Calculated properties

CaY5Ag6 (Cmmm) by r2SCAN → optical absorption per unit volume of a small spherical particle in water between 400 and 700 nm 37 μm²/μm³, optical absorption per unit volume of a small spherical particle in water between 700 and 1350 nm 6.5 μm²/μm³
ZrRhAl (Pnma) by r2SCAN → optical absorption per unit volume of a small spherical particle in water between 400 and 700 nm 13 μm²/μm³, optical absorption per unit volume of a small spherical particle in water between 700 and 1350 nm 4.8 μm²/μm³
Y8AsTe4S3 (R-3m) by r²SCAN+rVV10 → optical absorption per unit volume of a small spherical particle in water between 400 and 700 nm 24 μm²/μm³, optical absorption per unit volume of a small spherical particle in water between 700 and 1350 nm 11 μm²/μm³
Sc2Mo3Si4 (P21/c) by r2SCAN → optical absorption per unit volume of a small spherical particle in water between 400 and 700 nm 13 μm²/μm³, optical absorption per unit volume of a small spherical particle in water between 700 and 1350 nm 4.6 μm²/μm³